DFT results

amorphous indium gallium oxide with an atomic In:Ga ratio of 1:5, O atom (bonded to 3 Ga; 3.25 Å from the defect) at an O vacancy holding one H (charge +1; as H on metal; the missing O was bonded to 1 In and 2 Ga; nearest metals Ga at 1.6 Å, In at 2.3 Å, Ga at 2.7 Å, Ga at 2.9 Å and Ga at 3.2 Å) by r²SCAN (remark: not checked against measurements; a learned potential made the glass; includes a lasting rearrangement of the glass; without the cell's charged background, about 0.2 eV higher per unit of positive charge; with the core hole its sign may differ) => initial-state oxygen 1s core-electron binding energy minus its mean value in the film without defects 0.41 eV, defect-induced initial-state shift in the O 1s binding energy of the same atom 0.14 eV
wurtzite aluminum nitride (space group P6_3mc), substitutional O impurity at the N site paired with a substitutional Ge impurity at the Al site (O_N–Ge_Al), charge -1, spin 1/2, about C1 symmetry, nucleus: N with 3 Al at 1.82 to 1.84 Å, 2.33 Å from the atom with the most spin by HSE06 (remark: this charge is never the stable one) => ¹⁴N principal hyperfine coupling constant (smallest in magnitude) 54.8 MHz, ¹⁴N A-tensor eigenvalue of intermediate magnitude 54.8 MHz, A(¹⁴N) principal value (largest in magnitude) 71.8 MHz, core-polarization contribution to the ¹⁴N isotropic hyperfine coupling constant -4.82 MHz
a-In–Ga–Zn–O with cation ratio In:Ga:Zn = 2:3:1, O atom (bonded to 2 In and 1 Ga; 2.44 Å from the defect) at an O vacancy holding one H (charge -1; as H on metal; the missing O was bonded to 2 In, 1 Ga and 1 Zn; nearest metals In at 1.7 Å, Zn at 2.2 Å, Ga at 2.3 Å, In at 3.1 Å and Ga at 3.4 Å) by LAK on r²SCAN geometries (remark: such values missed their lab check; a learned potential made the glass; it may ionize in a larger cell; metals trap two of the electrons, and in HSE06 such forms are almost never as stable as charge +1) => C_Q(¹⁷O) 5.11 MHz
gas-phase dissociative electron attachment e⁻ + InCpCl2 → InCpCl⁻ + Cl by r²SCAN-D4//ωB97X-D3(BJ) (remark: not checked against measurements) => thermochemical threshold at 0 K 0.70 eV
uncovered (111) face of nickel, band of the symmetric Ni-Cl stretch of Cl bonded to three Ni (mixed with the motion of the slab's own bonds; one mode per cell) at the reacting site after the step MoO2Cl2 → MoO2Cl* + Cl*, 0.8 nm² surface cell by r²SCAN+rVV10 (remark: such values missed their lab check in r2SCAN+rVV10; the product may have lower forms) => harm. freq. 306 cm⁻¹
cubic Sc2O3 (space group Ia-3), Sr on Sc's site, on the 8a site with 6 O neighbours at a mean 2.12 Å, in the growth that favours it most, with chemical potentials relative to the elements of -5.11 eV for Sr and -8.01 eV for Sc by r²SCAN with HSE06 band edges (remark: not checked against measurements) => formation energy (charge +1, Fermi level at VBM) 2.09 eV
cubic indium(III) oxide, substitutional Zn impurity at the In site paired with a substitutional Al impurity at the In site (Zn_In–Al_In), charge 0, spin 1/2, on the In site with 6 O at a mean 2.18 Å and the In site with 6 O at a mean 2.19 Å, about C1 symmetry, nucleus: O with 1 Al at 1.91 Å and 2 In at 2.21 to 2.23 Å, 2.61 Å from the atom with the most spin by r²SCAN on HSE06 geometries (remark: a lower, rearranged state exists) => quadrupolar coupling constant χ of oxygen-17 -2.88 MHz, ∫(ρ↑ − ρ↓) dV over the atom's Voronoi cell 0.134 electrons
wurtzite Al0.67Sc0.33N with 2.08% Mg and 2.08% Si on the cation sublattice, zero stress, one Al30Sc16SiMgN48 special quasirandom structure (SQS) by HSE06 (remark: the same calculation in r2SCAN+rVV10 missed its lab check) => electromechanical coupling coefficient k_t² 21.2 %
a CuInP2S6-type monolayer of CuScP2Se6, in a form that is antipolar, with alternate rows of cells reversed, on the polar form's lattice by PBEsol (remark: not checked against measurements) => energy relative to the polar phase -60.2 meV per 10-atom cell
zinc-blende SiGe, vacant Si site paired with a substitutional P impurity at the Si site (Va_Si–P_Si), alloy with ordered site occupancy, spin-only moment 0 μ_B at charge state +1, 1 μ_B at charge state 0 by HSE06 (remark: the same atoms are lower as another defect; the spin is unsure) => mass-weighted displacement ΔQ between charge states +1 and 0 2.54 amu^½ Å, largest atomic displacement between the +1 and 0 charge states 0.14 angstrom
orthorhombic Hf0.5Zr0.5O2(100)/amorphous SiO2 stack, added N atom (bonded to 1 O at 1.49 Å, 1 Zr at 2.02 Å and 1 Hf at 2.14 Å; 0.6 Å into the orthorhombic Hf0.5Zr0.5O2 from the interface) at an O vacancy with added N (charge +1; 0.6 Å into the orthorhombic Hf0.5Zr0.5O2 from the interface) in a stack by HSE06 (remark: one small model of the interface; the alloy is an ordered stand-in; includes a wider rearrangement of the stack) => q_IAO(N) in the ground state -0.54 e
zinc-blende ZnS, substitutional Cl impurity at the S site (Cl_S), net charge +1 e by r²SCAN => avg. Bader charge (4 Zn sites, 2.6 Å from defect center) 0.96 e, avg. Bader charge (12 S sites, 3.8 Å from defect center) -0.93 e
MgO(100) with 2 Cl substituted for each O at 0.7 per nm², from the bare surface, recoil ejection of Cl from the surface, topmost Cl, bonded to 2 Mg atoms of the slab, initial velocity along the outward normal, 1.41 nm² supercell, T = 0 K by r²SCAN => pre-kick mean Cl-Mg bond length to the surface 2.58 angstrom, pre-recoil Bader charge QB of the Cl that receives the kick -0.89 e, average QTAIM charge of the Mg atoms directly bonded to it before the impulse 1.69 e
Mo3Al (space group Pm-3n), Re diffusion by exchange with a vacancy, occupying the Mo lattice site, associated with a missing Mo atom by optB86b-vdW on r²SCAN geometries (remark: the same calculation in r2SCAN missed its lab check; an upper bound) => activation energy of diffusion at a fixed vacancy concentration 3.24 eV
reconstructed (101) surface of α-cristobalite SiO2 with NH2, in which 1.2 NH2 per nm² have been replaced by F, reaction NH2(surface) + HF(g) → F(surface) + NH3(g), 1.63 nm² supercell by RPBE//r²SCAN+rVV10 (remark: not checked against measurements; the surface is metastable, as it has a lower form) => mean ΔE_rxn from zero up to this coverage -0.97 eV, mean energy change of the reaction on going from 0.6 nm⁻² to this coverage -1.06 eV
Ti2CN (space group I4_1/amd), substitutional Sb impurity at the C site (Sb_C), atomically ordered alloy by optB86b-vdW on r²SCAN geometries (remark: not checked against measurements) => solution energy of Sb relative to bulk Sb and diamond 8.16 eV